PBEsol gives a free-standing 1.21 nm thick (100) film of cubic Ni in Fm-3m (7 atomic layers, 300 K, current along [011], by projection on atomic spheres) a ballistic conductance projected onto layer 1 from the top, normalized to the total of 14.0 %, a ballistic conductance projected onto layer 2 from the top, normalized to the total of 13.8 %, a ballistic conductance projected onto layer 3 from the top, normalized to the total of 14.5 % and a ballistic conductance projected onto layer 4 from the top, normalized to the total of 15.4 %.
RPBE on rescaled r2SCAN geometries predicts that the point defect S(i) in hexagonal Ti5Si3 in P6_3/mcm (most stable site, S next to 6 Ti, S taken from S2 gas) (remark: not checked against measurements) has an E_sol (no ZPE) of -3.15 eV and a zero-point-corrected dissolution energy (zero-point term from r²SCAN) of -3.10 eV.
optB86b-vdW on r2SCAN geometries predicts that Ti migration by the vacancy mechanism in ZrC in Fm-3m (on Zr's site, paired with a vacancy of Zr) (remark: not checked against measurements; a lower path may be missing; activation energies built on it missed their lab check) has a barrier to long-range 3D migration of 5.15 eV and a highest saddle-point energy for solute jumps, relative to the most stable solute–vacancy pair of 4.78 eV.
r2SCAN+rVV10 gives the band of the rock of CH3 bonded to C (mixed with the rock of CH2 bonded to C and N; one mode per cell) at the reacting site after the step Si-H* + Hf(NEtMe)4 → Si-Hf(NEtMe)3* + HNEtMe on H:Si0.5Ge0.5(100)-2×1 with both atoms of every dimer singly H-terminated (1.2 nm² cell) (remark: one random arrangement of the alloy; the product may have lower forms) an ω_harm of 794 cm^-1 and a harmonic wavenumber with deuterium substituted for hydrogen of 587 cm^-1.
r2SCAN+rVV10 gives the reaction O-H* + SiH2Cl2 → O-SiH2Cl* + HCl (first ligand exchange) on Ge(100)-2×1 covered by OH and H (one each per dimer), same-side OH arrangement along the dimer row (1.28 nm² cell) (remark: this method missed its lab check on barriers) a forward reaction barrier from the adsorbed state of 0.23 eV, a ΔETS with reactants at infinite separation as reference of -0.32 eV, an activation energy of the reverse reaction starting from the adsorbed products of 0.48 eV and a maximum uphill energy along the full pathway through desorption, from any state to any later one of 0.47 eV.
PBEsol predicts that monolayer MoSe2 with an adsorbed Mn_2 cluster (lowest form found, unreacted with the surface) (remark: the same calculation in r2SCAN+rVV10 missed its lab check; rests on an intact structure that is metastable against reacting with the surface) has an energy gain per atom on clustering of isolated adatoms (positive if clustering is favorable) of 0.39 eV, an energy cost of splitting off one atom as an isolated adatom of 0.77 eV and a cluster binding energy per atom with respect to atoms in vacuum (> 0 if bound) of 1.48 eV.
DD-r2SCAN predicts that the F(O)–Ag(Zn) pair in ZnO (in its lowest form at each charge) (remark: not checked against measurements) has a minimum eigenvalue of the elastic dipole tensor P(q = +1), electron chemical potential at the VBM (positive for a defect that expands the host) of 6.4 eV, a second-largest principal value of the elastic dipole tensor Pij at q = +1 with the Fermi level at the valence band edge (positive sign for expansion) of 10.9 eV and a highest elastic dipole principal value for the defect with charge +1, Fermi level at the top of the valence band (expansion positive) of 14.8 eV.
LAK on r2SCAN geometries gives an O atom (bonded to 1 In and 2 Ga; 2.85 Å from the defect) (the lower in coupling of 2 such) at an O vacancy holding two H (charge +2; as one H on metal and a hydroxyl; the missing O was bonded to 3 Ga; nearest metals Ga at 1.9 Å, Ga at 1.9 Å, Ga at 3.1 Å, Ga at 3.8 Å and Ga at 3.9 Å) in amorphous indium gallium oxide with an atomic In:Ga ratio of 1:5 (remark: such values missed their lab check; a learned potential made the glass) a C_Q(¹⁷O) of 4.57 MHz.
r2SCAN+rVV10 predicts that the Rh(111)/w-Al0.67Sc0.33N(0001)/Rh(111) capacitor in short circuit (8 cation planes thick, ordered alloy with zigzag chains of the rarer cation, fcc Rh strained to fit the film, abrupt single-domain model, polarized from bottom to top, with one N moved from the film's outermost layer into the electrode at the bottom interface, one per 83 Å², neutral cell, planes counted from the interface that the polarization points away from) (remark: not checked against measurements) has a layer-resolved out-of-plane cation–anion polar shift (cation layer 7) of 0.50 angstrom and a layer-resolved out-of-plane cation–anion polar shift (cation layer 8) of 0.55 angstrom.
r2SCAN predicts that an In atom (bonded to 5 O; 3.20 Å from the defect) at an O vacancy holding one H (charge +1; as H on metal; the missing O was bonded to 3 In; nearest metals In at 2.0 Å, In at 2.3 Å, In at 2.4 Å, In at 3.1 Å and In at 3.2 Å) in amorphous In-Zn oxide (In:Zn = 2:1) (remark: such values missed their lab check, which had only other elements; a learned potential made the glass; the structure isn't a minimum in HSE06) has an indium-115 quadrupolar coupling C_Q of 358 MHz and a quadrupolar asymmetry parameter ηQ of 0.23.
r2SCAN+rVV10 predicts that the band of the in-plane vibration of H bonded to three Rh (8 modes per cell) at the reacting site after the step SiH3* → SiH2* + H* (earlier: SiH4 dissociates at its bond to H) on bare Rh(111) surface (1.0 nm² cell) (remark: such values missed their lab check in r2SCAN+rVV10; two H had left the Si atom beforehand, which the equation doesn't show; the product may have lower forms) has a minimum harmonic wavenumber among the band's modes of 740 cm^-1 and a ν̃_harm of the band's highest-wavenumber component of 830 cm^-1.
rev-vdW-DF2 predicts that the band of the bend of CH bonded to two C and Ru (mixed with the C-C stretch of CH bonded to two C and Ru; the highest in wavenumber of 6 such; 2 modes per cell) at the reacting site before the step C5H5* → C5H4* + H* (earlier: Cp is adsorbed alone) on bare Ru(0001) surface (1.0 nm² cell) (remark: not checked against measurements) has a per-cell infrared absorption intensity for light polarized normal to the surface of 0.0 km/mol.
binary-encounter-Bethe (BEB) theory on G0W0 levels//ωB97X-D3(BJ) predicts that gaseous PI2 (name: phosphorus diiodide) (remark: not checked against measurements) has an electron-impact ionization rate constant (Maxwellian EEDF, Te = 2 eV) of 9.2e-16 m³/s, an electron-impact ionization rate constant (Maxwellian EEDF, Te = 3 eV) of 6.3e-15 m³/s, an electron-impact ionization rate constant (Maxwellian EEDF, Te = 5 eV) of 3.4e-14 m³/s and an electron-impact ionization rate constant (Maxwellian EEDF, Te = 10 eV) of 1.4e-13 m³/s.
r2SCAN gives a Zn atom (bonded to 4 O; 3.76 Å from the defect) at an O vacancy (charge 0; the missing O was bonded to 1 Ga and 2 Zn; nearest metals Ga at 1.5 Å, Zn at 1.5 Å, Zn at 1.9 Å, Ga at 3.0 Å and Zn at 3.3 Å) in amorphous Ga-Zn oxide (Ga:Zn = 1:2) (remark: not checked against measurements; a learned potential made the glass; with the core hole its sign may differ) an initial-state zinc 1s core-electron binding energy minus its mean value in the film without defects of -0.54 eV and an initial-state Zn 1s core-level binding energy shift relative to the same atom in the defect-free structure of -0.13 eV.
r2SCAN predicts that a Zn atom (neighbours O at 2.00, 2.01 and 2.06 Å; H at 1.64 Å; nearest metal Ga at 2.74 Å; 1.64 Å from the defect) at interstitial H (charge -1; as H on metal; nearest metals Zn at 1.6 Å, Ga at 1.8 Å, Ga at 2.4 Å, Ga at 2.8 Å and Ga at 2.9 Å) in amorphous mixed oxide of indium, gallium and zinc in the atomic proportions 1:4:1 (remark: such values missed their lab check; a learned potential made the glass; usually not the lowest form at this charge; includes a lasting rearrangement of the glass; the sign means little, as η is near 1) has a C_Q(⁶⁷Zn) of 23.5 MHz and a quadrupolar asymmetry parameter ηQ of 1.
DD-PBE0 on HSE06 geometries gives the point defect Ir(Zr) in monoclinic ZrO2 in P2_1/c (charge 0, spin 1/2, about C1 symmetry, nucleus: Zr with 7 O at 2.06 to 2.32 Å, 3.36 Å from the atom with the most spin) (remark: hardly checked against measurements for such a metal; the isotropic part is numerically unsure by about 3 MHz; the isotropic part lacks core polarization) an isotropic component of the ⁹¹Zr hyperfine tensor of -11.1 MHz.